Simulation summary

[ωB97M-V/SMD//B3LYP-D4] acid hydrolysis of the Ge–O bond in the SiGe cluster model GeH2(SiH3)-OH by aqueous H3O⁺, 3 added explicit waters, c(etchant) = 1 mol/L, along the associative path (remark: this method missed its lab check; the change with temperature is unreliable): Gibbs energy of activation at 80 °C taken as the largest increase from the reactants or any preceding minimum = 42.6 kJ/mol, per-bond log10 TST rate (rate in s⁻¹) for 1 M etchant at T = 80 °C = 6.6, Gibbs energy of activation at 160 °C taken as the largest increase from the reactants or any preceding minimum = 57.4 kJ/mol, per-bond log10 TST rate (rate in s⁻¹) for 1 M etchant at T = 160 °C = 6.0
[ωB97M-V/SMD//B3LYP-D4] aqueous Al-O scission with OH⁻ as the etching species (Al(OH)F(H2O)-OAl(OH)2(H2O) cluster for Al2O3), extra explicit H2O: 3, etchant: 1 mol/L, reaction type: hydrolysis (remark: this method missed its lab check; the change with temperature is unreliable; the metal has fewer neighbors than in many solids, so may react far more easily than its film; the metal may hold too few waters; ωB97M-V's barriers on metals are below measured ones; forms with a further bridge, which can be much lower, were left out): Gibbs energy of activation at 80 °C taken as the largest increase from the reactants or any preceding minimum = 31.8 kJ/mol, per-bond log10 TST rate (rate in s⁻¹) for 1 M etchant at T = 80 °C = 8.2
[ωB97M-V/SMD//B3LYP-D4] the aqueous oxidation of the Si-Si bond of SiH2-Si on an edge of a ten-atom cage cut from silicon and capped with H, as on a (100) face (a cluster model of silicon) by HO2⁻, 3 further explicit waters, etchant at 1 mol/L, multistep oxidation (remark: this method missed its lab check; the change with temperature is unreliable): Gibbs energy of activation at 80 °C taken as the largest increase from the reactants or any preceding minimum = 55.1 kJ/mol, per-bond log10 TST rate (rate in s⁻¹) for 1 M etchant at T = 80 °C = 4.7
[ωB97M-V/SMD//B3LYP-D4] aqueous cleavage of the Si-O bond of Si(CH3)3-OSi(OH)3 (a cluster model of a silylated oxide or low-k film) by HF with acetic acid, 1 M pre-complexed etchant, +3 explicit H2O, associative route (remark: this method missed its lab check; the change with temperature is unreliable): Gibbs energy of activation at 80 °C taken as the largest increase from the reactants or any preceding minimum = 104.0 kJ/mol, log10 of the per-bond transition state theory rate in s⁻¹ at 80 °C with 1 M preformed etchant complex = -2.5
[ωB97M-V/SMD//B3LYP-D4] cleavage of the Ga–As bond by H3PO4 in water for the Ga(OH)2(H2O)-AsH2 cluster model of GaAs, microsolvated by 2 extra waters, 1 mol/L etchant, metal binds the entering ligand first (remark: this method missed its lab check; the change with temperature is unreliable; the metal has fewer neighbors than in many solids, so may react far more easily than its film; the metal may hold too few waters; ωB97M-V's barriers on metals are below measured ones): Gibbs energy of activation at 80 °C taken as the largest increase from the reactants or any preceding minimum = 70.0 kJ/mol, per-bond log10 TST rate (rate in s⁻¹) for 1 M etchant at T = 80 °C = 2.5, Gibbs energy of activation at 160 °C taken as the largest increase from the reactants or any preceding minimum = 70.2 kJ/mol, per-bond log10 TST rate (rate in s⁻¹) for 1 M etchant at T = 160 °C = 4.5
[ωB97M-V/SMD//B3LYP-D4] aqueous-phase scission of the tin–oxygen bond in Sn(OH)3-OSn(OH)3 (a molecular model for SnO2) by the F⁻ ion, microsolvated by 2 extra waters, 1 mol/L etchant, metal binds the entering ligand first (remark: this method missed its lab check; the change with temperature is unreliable; the metal has fewer neighbors than in many solids, so may react far more easily than its film; the metal may hold too few waters; ωB97M-V's barriers on metals are below measured ones; forms with a further bridge, which can be much lower, were left out): Gibbs energy of activation at 80 °C taken as the largest increase from the reactants or any preceding minimum = 45.5 kJ/mol, per-bond log10 TST rate (rate in s⁻¹) for 1 M etchant at T = 80 °C = 6.1
[ωB97M-V/SMD//B3LYP-D4] GeH2(SiH3)-SiH3 + ClO⁻ reaction in aqueous solution (Ge–Si bond oxidation, SiGe cluster model), concerted oxidation with 3 additional explicit waters, etchant concentration 1 mol L⁻¹ (remark: this method missed its lab check; the change with temperature is unreliable; ωB97M-V's barriers for Ge and SiGe are far above those from measured etch rates): Gibbs energy of activation at 80 °C taken as the largest increase from the reactants or any preceding minimum = 67.6 kJ/mol, per-bond log10 TST rate (rate in s⁻¹) for 1 M etchant at T = 80 °C = 2.9
[ωB97M-V/SMD//B3LYP-D4] aqueous Si-Ge scission with OH⁻ as the etching species (SiHF2-GeH3 cluster for SiGe), 3 added explicit waters, c(etchant) = 1 mol/L, along the associative path (remark: this method missed its lab check; the change with temperature is unreliable; rough, as its top isn't a saddle; ωB97M-V's barriers for Ge and SiGe are far above those from measured etch rates): Gibbs energy of activation at 80 °C taken as the largest increase from the reactants or any preceding minimum = 47.7 kJ/mol, per-bond log10 TST rate (rate in s⁻¹) for 1 M etchant at T = 80 °C = 5.8
[ωB97M-V/SMD//B3LYP-D4] the aqueous cleavage of the Si-O bond of SiF3-OB(OH)3⁻ (a cluster model of borosilicate glass) by acid hydrolysis with H3O⁺, 3 further explicit waters, etchant at 1 mol/L, associative path (remark: this method missed its lab check; the change with temperature is unreliable): Gibbs energy of activation at 80 °C taken as the largest increase from the reactants or any preceding minimum = 33.3 kJ/mol, per-bond log10 TST rate (rate in s⁻¹) for 1 M etchant at T = 80 °C = 7.9, Gibbs energy of activation at 160 °C taken as the largest increase from the reactants or any preceding minimum = 51.1 kJ/mol, per-bond log10 TST rate (rate in s⁻¹) for 1 M etchant at T = 160 °C = 6.8
[ωB97M-V/SMD//B3LYP-D4] the aqueous cleavage of the Si-Cl bond of Si(OSiH3)3-Cl (a cluster model of SiO2 with leftover Cl) by acid hydrolysis with H3O⁺, 3 further explicit waters, etchant at 1 mol/L, associative path (remark: this method missed its lab check; the change with temperature is unreliable; probably too high, as the hydronium must stay beside the bond): Gibbs energy of activation at 80 °C taken as the largest increase from the reactants or any preceding minimum = 91.4 kJ/mol, per-bond log10 TST rate (rate in s⁻¹) for 1 M etchant at T = 80 °C = -0.7, Gibbs energy of activation at 160 °C taken as the largest increase from the reactants or any preceding minimum = 109.7 kJ/mol, per-bond log10 TST rate (rate in s⁻¹) for 1 M etchant at T = 160 °C = -0.3
[ωB97M-V/SMD//B3LYP-D4] the aqueous cleavage of the Si-O bond of Si(OH)2-O in the ring Si(OH)2O(SiH2O)4 (a cluster model of SiO2) by acid hydrolysis with H3O⁺, 3 further explicit waters, etchant at 1 mol/L, associative path (remark: this method missed its lab check; the change with temperature is unreliable; probably too high, as the hydronium must stay beside the bond): Gibbs energy of activation at 80 °C taken as the largest increase from the reactants or any preceding minimum = 99.6 kJ/mol, per-bond log10 TST rate (rate in s⁻¹) for 1 M etchant at T = 80 °C = -1.9, Gibbs energy of activation at 160 °C taken as the largest increase from the reactants or any preceding minimum = 117.2 kJ/mol, per-bond log10 TST rate (rate in s⁻¹) for 1 M etchant at T = 160 °C = -1.2
[ωB97M-V/SMD//B3LYP-D4] cleavage of the Si–O bond by HCl in water for the Si(OSiH3)3-OH cluster model of SiO2, extra explicit H2O: 3, etchant: 1 mol/L, preassociated, pathway: direct, no adduct (remark: this method missed its lab check; the change with temperature is unreliable): Gibbs energy of activation at 80 °C taken as the largest increase from the reactants or any preceding minimum = 85.5 kJ/mol, log10 of the per-bond transition state theory rate in s⁻¹ at 80 °C with 1 M preformed etchant complex = 0.2
[ωB97M-V/SMD//B3LYP-D4] Si–O bond scission by the OH⁻ ion in water for the SiH2(OH)–OSiH3 cluster model of hydrogen silsesquioxane (HSQ), 3 added explicit waters, c(etchant) = 1 mol/L, along the associative path (remark: this method missed its lab check; the change with temperature is unreliable): Gibbs energy of activation at 80 °C taken as the largest increase from the reactants or any preceding minimum = 49.8 kJ/mol, per-bond log10 TST rate (rate in s⁻¹) for 1 M etchant at T = 80 °C = 5.5
[ωB97M-V/SMD//B3LYP-D4] Si–Si backbond rupture by OH⁻ in an aqueous medium at a Si(100) site modeled as SiF2-Si on an edge of a Si10 cage with H termination, 3 added explicit waters, c(etchant) = 1 mol/L, along the associative path (remark: this method missed its lab check; the change with temperature is unreliable; rough, as its top isn't a saddle): Gibbs energy of activation at 80 °C taken as the largest increase from the reactants or any preceding minimum = 49.4 kJ/mol, per-bond log10 TST rate (rate in s⁻¹) for 1 M etchant at T = 80 °C = 5.6
[ωB97M-V/SMD//B3LYP-D4] aqueous cleavage of the Sn-O bond of Sn(OH)3-OSn(OH)2CH3 (a cluster model of a tin-oxo resist) by OH⁻, extra explicit H2O: 3, etchant: 1 mol/L, reaction type: hydrolysis (remark: this method missed its lab check; the change with temperature is unreliable; the metal has fewer neighbors than in many solids, so may react far more easily than its film; the metal may hold too few waters; ωB97M-V's barriers on metals are below measured ones; forms with a further bridge, which can be much lower, were left out): Gibbs energy of activation at 80 °C taken as the largest increase from the reactants or any preceding minimum = 28.6 kJ/mol, per-bond log10 TST rate (rate in s⁻¹) for 1 M etchant at T = 80 °C = 8.6
[ωB97M-V/SMD//B3LYP-D4] breaking of the Si-O bond in a cluster model of SiO2, Si(OH)3-OSiH3, by aqueous H2O2 along a pathway that preserves the latter's O-O bond, 3 added explicit waters, c(etchant) = 1 mol/L, along the associative path (remark: this method missed its lab check; the change with temperature is unreliable): Gibbs energy of activation at 80 °C taken as the largest increase from the reactants or any preceding minimum = 100.2 kJ/mol, per-bond log10 TST rate (rate in s⁻¹) for 1 M etchant at T = 80 °C = -2.0
[ωB97M-V/SMD//B3LYP-D4] breaking of the W-O bond in a cluster model of WO3, WO2(OH)-OWO2OH, by aqueous H2O2 along a pathway that preserves the latter's O-O bond, microsolvated by 3 extra waters, 1 mol/L etchant, metal binds the entering ligand first (remark: this method missed its lab check; the change with temperature is unreliable; a lower path may exist; the metal has fewer neighbors than in many solids, so may react far more easily than its film; the metal may hold too few waters; ωB97M-V's barriers on metals are below measured ones; forms with a further bridge, which can be much lower, were left out): Gibbs energy of activation at 80 °C taken as the largest increase from the reactants or any preceding minimum = 67.7 kJ/mol, per-bond log10 TST rate (rate in s⁻¹) for 1 M etchant at T = 80 °C = 2.9
[ωB97M-V/SMD//B3LYP-D4] the aqueous cleavage of the Si-Si bond of Si(OH)3-SiH2BH3⁻ (a cluster model of boron-doped silicon) by F⁻, 3 further explicit waters, etchant at 1 mol/L, associative path (remark: this method missed its lab check; the change with temperature is unreliable; continuum solvation is poor at so high a charge): Gibbs energy of activation at 80 °C taken as the largest increase from the reactants or any preceding minimum = 126.3 kJ/mol, per-bond log10 TST rate (rate in s⁻¹) for 1 M etchant at T = 80 °C = -5.8
[ωB97M-V/SMD//B3LYP-D4] aqueous cleavage of the Hf-O bond of Hf(OH)3-OAl(OH)2(H2O) (a cluster model of doped or mixed HfO2) by H2O2 (keeping its O-O bond), microsolvated by 3 extra waters, 1 mol/L etchant, metal binds the entering ligand first (remark: this method missed its lab check; the change with temperature is unreliable; the metal has fewer neighbors than in many solids, so may react far more easily than its film; the metal may hold too few waters; ωB97M-V's barriers on metals are below measured ones; forms with a further bridge, which can be much lower, were left out): Gibbs energy of activation at 80 °C taken as the largest increase from the reactants or any preceding minimum = 50.8 kJ/mol, per-bond log10 TST rate (rate in s⁻¹) for 1 M etchant at T = 80 °C = 5.4
[ωB97M-V/SMD//B3LYP-D4] rupture of the Si–Si bond in Si(OH)3-SiH3 (a cluster representing silicon) by hydrolysis in aqueous medium with NH3 as promoter, 3 added explicit waters, c(etchant) = 1 mol/L, along the associative path (remark: this method missed its lab check; the change with temperature is unreliable): Gibbs energy of activation at 80 °C taken as the largest increase from the reactants or any preceding minimum = 74.8 kJ/mol, per-bond log10 TST rate (rate in s⁻¹) for 1 M etchant at T = 80 °C = 1.8
[ωB97M-V/SMD//B3LYP-D4] aqueous oxidation of the Si-H bond of Si-H on the dimer of a nine-atom cage cut from Si(100) and capped with H (a cluster model of silicon) by HO2⁻, 3 extra explicit H2O, [etchant] = 1 M, multistep oxidation pathway (remark: this method missed its lab check; the change with temperature is unreliable; probably too high, as this functional overestimates saddles with a long O-O bond): Gibbs energy of activation at 80 °C taken as the largest increase from the reactants or any preceding minimum = 97.7 kJ/mol, per-bond log10 TST rate (rate in s⁻¹) for 1 M etchant at T = 80 °C = -1.6
[ωB97M-V/SMD//B3LYP-D4] breaking of the Si-N bond by HF2⁻(aq) in SiN_x modeled as the cluster Si(NHSiH3)2(NH2)-NHSiH3, 3 added explicit waters, c(etchant) = 1 mol/L, along the associative path (remark: this method missed its lab check; the change with temperature is unreliable; probably overstates the barrier, as another protonated group would leave first; ωB97M-V's Si-N barriers are far below those from measured etch rates): Gibbs energy of activation at 80 °C taken as the largest increase from the reactants or any preceding minimum = 81.3 kJ/mol, per-bond log10 TST rate (rate in s⁻¹) for 1 M etchant at T = 80 °C = 0.8
[ωB97M-V/SMD//B3LYP-D4] aqueous cleavage of the Ga-O bond of [Ga(OH)3-OSi(OH)3]⁻ (a cluster model of a silicate of Ga) by acid hydrolysis with H3O⁺, extra explicit H2O: 3, etchant: 1 mol/L, reaction type: hydrolysis (remark: this method missed its lab check; the change with temperature is unreliable; the metal has fewer neighbors than in many solids, so may react far more easily than its film; the metal may hold too few waters; ωB97M-V's barriers on metals are below measured ones; forms with a further bridge, which can be much lower, were left out): Gibbs energy of activation at 80 °C taken as the largest increase from the reactants or any preceding minimum = 32.9 kJ/mol, per-bond log10 TST rate (rate in s⁻¹) for 1 M etchant at T = 80 °C = 8.0, Gibbs energy of activation at 160 °C taken as the largest increase from the reactants or any preceding minimum = 37.9 kJ/mol, per-bond log10 TST rate (rate in s⁻¹) for 1 M etchant at T = 160 °C = 8.4
[ωB97M-V/SMD//B3LYP-D4] B-O bond breaking by aqueous H3PO4 etchant in a BF2-OSi(OH)3 cluster model of BSG (borosilicate glass), 3 added explicit waters, c(etchant) = 1 mol/L, along the associative path (remark: this method missed its lab check; the change with temperature is unreliable; rough, as its top isn't a saddle): Gibbs energy of activation at 80 °C taken as the largest increase from the reactants or any preceding minimum = 74.5 kJ/mol, per-bond log10 TST rate (rate in s⁻¹) for 1 M etchant at T = 80 °C = 1.9, Gibbs energy of activation at 160 °C taken as the largest increase from the reactants or any preceding minimum = 74.0 kJ/mol, per-bond log10 TST rate (rate in s⁻¹) for 1 M etchant at T = 160 °C = 4.0
[ωB97M-V/SMD//B3LYP-D4] aqueous-phase scission of the silicon–nitrogen bond in Si(CH2SiH3)(OH)2-NHSiH3 (a molecular model for SiCN) by the F⁻ ion, 3 added explicit waters, c(etchant) = 1 mol/L, along the associative path (remark: this method missed its lab check; the change with temperature is unreliable; ωB97M-V's Si-N barriers are far below those from measured etch rates): Gibbs energy of activation at 80 °C taken as the largest increase from the reactants or any preceding minimum = 93.9 kJ/mol, per-bond log10 TST rate (rate in s⁻¹) for 1 M etchant at T = 80 °C = -1.0
[ωB97M-V/SMD//B3LYP-D4] the aqueous cleavage of the Si-O bond of Si(OH)2-O in the ring Si(OH)2O(SiH2O)3 (a cluster model of SiO2) by water, 3 further explicit waters, in pure water, associative path (remark: this method missed its lab check; the change with temperature is unreliable): Gibbs energy of activation at 80 °C taken as the largest increase from the reactants or any preceding minimum = 98.3 kJ/mol, base-10 logarithm of the per-bond Eyring rate (s⁻¹) in neat water at 80 °C = -1.7, Gibbs energy of activation at 160 °C taken as the largest increase from the reactants or any preceding minimum = 114.8 kJ/mol, base-10 logarithm of the per-bond Eyring rate (s⁻¹) in neat water at 160 °C = -0.9
[ωB97M-V/SMD//B3LYP-D4] aqueous Si-N scission with OH⁻ as the etching species (Si(CH3)2(NH2)-NHSiH3 cluster for SiCN), 3 added explicit waters, c(etchant) = 1 mol/L, along the associative path (remark: this method missed its lab check; the change with temperature is unreliable; ωB97M-V's Si-N barriers are far below those from measured etch rates): Gibbs energy of activation at 80 °C taken as the largest increase from the reactants or any preceding minimum = 97.6 kJ/mol, per-bond log10 TST rate (rate in s⁻¹) for 1 M etchant at T = 80 °C = -1.6
[ωB97M-V/SMD//B3LYP-D4] the aqueous cleavage of the Ge-N bond of Ge(OH)3-NH2 (a cluster model of the oxidised surface of a nitride of Ge) by water, 3 further explicit waters, in pure water, associative path (remark: this method missed its lab check; the change with temperature is unreliable): Gibbs energy of activation at 80 °C taken as the largest increase from the reactants or any preceding minimum = 54.7 kJ/mol, base-10 logarithm of the per-bond Eyring rate (s⁻¹) in neat water at 80 °C = 4.8, Gibbs energy of activation at 160 °C taken as the largest increase from the reactants or any preceding minimum = 69.3 kJ/mol, base-10 logarithm of the per-bond Eyring rate (s⁻¹) in neat water at 160 °C = 4.6
[ωB97M-V/SMD//B3LYP-D4] aqueous Si-O scission with HF2⁻ as the etching species (Si(OSiH3)(OH)F-OSiH3 cluster for SiO2), 3 added explicit waters, c(etchant) = 1 mol/L, along the associative path (remark: this method missed its lab check; the change with temperature is unreliable): Gibbs energy of activation at 80 °C taken as the largest increase from the reactants or any preceding minimum = 53.0 kJ/mol, per-bond log10 TST rate (rate in s⁻¹) for 1 M etchant at T = 80 °C = 5.0
[ωB97M-V/SMD//B3LYP-D4] SiH2(OH)-Si(SiH3)3 + CH3CO3H reaction (aqueous Si-Si oxidation, cluster model of Si), 3 extra explicit H2O, [etchant] = 1 M, multistep oxidation pathway (remark: this method missed its lab check; the change with temperature is unreliable): Gibbs energy of activation at 80 °C taken as the largest increase from the reactants or any preceding minimum = 89.6 kJ/mol, per-bond log10 TST rate (rate in s⁻¹) for 1 M etchant at T = 80 °C = -0.4
[ωB97M-V/SMD//B3LYP-D4] aqueous cleavage of the Si-O bond of Si(CH3)3-OSi(OH)3 (a cluster model of a silylated oxide or low-k film) by H3PO4, extra explicit H2O: 3, etchant: 1 mol/L, pathway: direct, no adduct (remark: this method missed its lab check; the change with temperature is unreliable): Gibbs energy of activation at 80 °C taken as the largest increase from the reactants or any preceding minimum = 114.1 kJ/mol, per-bond log10 TST rate (rate in s⁻¹) for 1 M etchant at T = 80 °C = -4.0, Gibbs energy of activation at 160 °C taken as the largest increase from the reactants or any preceding minimum = 130.5 kJ/mol, per-bond log10 TST rate (rate in s⁻¹) for 1 M etchant at T = 160 °C = -2.8
[ωB97M-V/SMD//B3LYP-D4] cleavage by aqueous HCl of the Sn–N bond in a Sn(OH)3-NHSn(OH)3 cluster modeling the oxidized surface of tin nitride, 3 additional explicit water molecules, 1 M preassociated etchant, incoming ligand binds to the metal first (remark: this method missed its lab check; the change with temperature is unreliable; the metal has fewer neighbors than in many solids, so may react far more easily than its film; the metal may hold too few waters; ωB97M-V's barriers on metals are below measured ones; forms with a further bridge, which can be much lower, were left out): Gibbs energy of activation at 80 °C taken as the largest increase from the reactants or any preceding minimum = 51.7 kJ/mol, log10 of the per-bond transition state theory rate in s⁻¹ at 80 °C with 1 M preformed etchant complex = 5.2